Crystal; Symmetry; Theory; Result
Al₂Co; P6̄2m, No. 189; r2SCAN; "ε″ (interband, 3 eV) 16; ε″ (interband, 5 eV) 16"
Pd₂Mg₃Sc₃; P6̄2m, No. 189; r2SCAN; "ε″ (interband, 0.5 eV) 95; ε″ (interband, 0.75 eV) 76; ε″ (interband, 1 eV) 41; ε″ (interband, 1.25 eV) 28; ε″ (interband, 1.5 eV) 24; ε″ (interband, 2 eV) 14"
AuCuCa₃; C2/m, No. 12; r2SCAN; "ε″ (interband, 3 eV) 2.9; ε″ (interband, 5 eV) 4.1"
Al₅Co₂Zr; I4/mmm, No. 139; r2SCAN; "ε″ (interband, 0.5 eV) 39; ε″ (interband, 0.75 eV) 29; ε″ (interband, 1 eV) 27; ε″ (interband, 1.25 eV) 26; ε″ (interband, 1.5 eV) 20; ε″ (interband, 2 eV) 17"
WC-type ZrS; P-6m2; r2SCAN; "ε″ (interband, 0.5 eV) 15; ε″ (interband, 0.75 eV) 13; ε″ (interband, 1 eV) 13; ε″ (interband, 1.25 eV) 17; ε″ (interband, 1.5 eV) 19; ε″ (interband, 2 eV) 20"
ZnAuPd₆; P4/mmm, No. 123; r2SCAN; "ε″ (interband, 3 eV) 9.0; ε″ (interband, 5 eV) 5.2"
BiPd₃; I4/mmm, No. 139; r2SCAN; "ε″ (interband, 3 eV) 11; ε″ (interband, 5 eV) 7.4"
Zn₂Ag₂Mg; P4/mbm, No. 127; r2SCAN; "ε″ (interband, 0.5 eV) 31; ε″ (interband, 0.75 eV) 27; ε″ (interband, 1 eV) 41; ε″ (interband, 1.25 eV) 44; ε″ (interband, 1.5 eV) 44; ε″ (interband, 2 eV) 32"
YHfPt4Ga2; P-6m2; r2SCAN; "ε″ (interband, 0.5 eV) 81; ε″ (interband, 0.75 eV) 39; ε″ (interband, 1 eV) 20; ε″ (interband, 1.25 eV) 18; ε″ (interband, 1.5 eV) 16; ε″ (interband, 2 eV) 14"
Ga₅Au₂Sr; Immm, No. 71; r2SCAN; "ε″ (interband, 3 eV) 13; ε″ (interband, 5 eV) 4.2"
Ca₂C₂At; C2/c, No. 15; r2SCAN; "ε″ (interband, 0.5 eV) 0.82; ε″ (interband, 0.75 eV) 2.8; ε″ (interband, 1 eV) 8.0; ε″ (interband, 1.25 eV) 3.4; ε″ (interband, 1.5 eV) 2.0; ε″ (interband, 2 eV) 1.4"
PdSrBa₃; Pm3̄m, No. 221; r2SCAN; "ε″ (interband, 3 eV) 5.8; ε″ (interband, 5 eV) 1.9"
La3Mg3Ir2Pt; P-62m; r2SCAN; "ε″ (interband, 3 eV) 13; ε″ (interband, 5 eV) 7.9"
Zr₂CS; R3m, No. 160; r2SCAN; "ε″ (interband, 3 eV) 9.4; ε″ (interband, 5 eV) 9.0"
Zn6GaAl5; Cmmm; r2SCAN; "ε″ (interband, 0.5 eV) 72; ε″ (interband, 0.75 eV) 32; ε″ (interband, 1 eV) 15; ε″ (interband, 1.25 eV) 9.5; ε″ (interband, 1.5 eV) 9.2; ε″ (interband, 2 eV) 33"
Rh₃CoFe₄; P4/mmm, No. 123; r2SCAN; "ε″ (interband, 3 eV) 24; ε″ (interband, 5 eV) 6.1"
BiPdSb; P2₁/m, No. 11; r2SCAN+rVV10; "ε″ (interband, 3 eV) 12; ε″ (interband, 5 eV) 7.1"
Ca2MgNi3Ge4; P-4m2; r2SCAN; "ε″ (interband, 0.5 eV) 74; ε″ (interband, 0.75 eV) 39; ε″ (interband, 1 eV) 25; ε″ (interband, 1.25 eV) 21; ε″ (interband, 1.5 eV) 17; ε″ (interband, 2 eV) 11"
ScZnAlGe2; P3m1; r2SCAN; "ε″ (interband, 0.5 eV) 4.0; ε″ (interband, 0.75 eV) 8.3; ε″ (interband, 1 eV) 17; ε″ (interband, 1.25 eV) 23; ε″ (interband, 1.5 eV) 25; ε″ (interband, 2 eV) 18"
RhScCa; P4/nmm, No. 129; r2SCAN; "ε″ (interband, 3 eV) 13; ε″ (interband, 5 eV) 5.3"
Zn₄MnHf; F4̄3m, No. 216; r2SCAN; "ε″ (interband, 3 eV) 15; ε″ (interband, 5 eV) 9.4"
YMg2Au4Al; R-3m; r2SCAN; "ε″ (interband, 0.5 eV) 90; ε″ (interband, 0.75 eV) 46; ε″ (interband, 1 eV) 36; ε″ (interband, 1.25 eV) 35; ε″ (interband, 1.5 eV) 25; ε″ (interband, 2 eV) 18"
InFe₂Sc₂; C2/m, No. 12; r2SCAN; "ε″ (interband, 0.5 eV) 54; ε″ (interband, 0.75 eV) 39; ε″ (interband, 1 eV) 31; ε″ (interband, 1.25 eV) 26; ε″ (interband, 1.5 eV) 24; ε″ (interband, 2 eV) 19"
TaNiB; Pnma; r2SCAN; "ε″ (interband, 0.5 eV) 29; ε″ (interband, 0.75 eV) 40; ε″ (interband, 1 eV) 42; ε″ (interband, 1.25 eV) 43; ε″ (interband, 1.5 eV) 37; ε″ (interband, 2 eV) 25"
MgRuPdSn; F-43m; r2SCAN; "ε″ (interband, 3 eV) 10; ε″ (interband, 5 eV) 7.4"
Be₁₇Hf₂; P6₃/mmc, No. 194; r2SCAN; "ε″ (interband, 3 eV) 14; ε″ (interband, 5 eV) 12"
PtNiTi₂; Pmmn, No. 59; r2SCAN; "ε″ (interband, 3 eV) 22; ε″ (interband, 5 eV) 9.5"
Ag₄IrMg₅; P4/mmm, No. 123; r2SCAN; "ε″ (interband, 0.5 eV) 69; ε″ (interband, 0.75 eV) 35; ε″ (interband, 1 eV) 32; ε″ (interband, 1.25 eV) 19; ε″ (interband, 1.5 eV) 15; ε″ (interband, 2 eV) 14"
Ga₂PdDy; Cmcm, No. 63; r2SCAN; "ε″ (interband, 0.5 eV) 32; ε″ (interband, 0.75 eV) 27; ε″ (interband, 1 eV) 32; ε″ (interband, 1.25 eV) 32; ε″ (interband, 1.5 eV) 23; ε″ (interband, 2 eV) 17"
RuCa₂Ge₂; C2/m, No. 12; r2SCAN; "ε″ (interband, 3 eV) 10; ε″ (interband, 5 eV) 6.2"
Y₅AsTe₅; C2/m, No. 12; r2SCAN+rVV10; "ε″ (interband, 0.5 eV) 2.2; ε″ (interband, 0.75 eV) 4.9; ε″ (interband, 1 eV) 7.0; ε″ (interband, 1.25 eV) 3.2; ε″ (interband, 1.5 eV) 1.9; ε″ (interband, 2 eV) 2.7"
Ga₃Rh₄Mg; R3̄m, No. 166; r2SCAN; "ε″ (interband, 3 eV) 13; ε″ (interband, 5 eV) 4.7"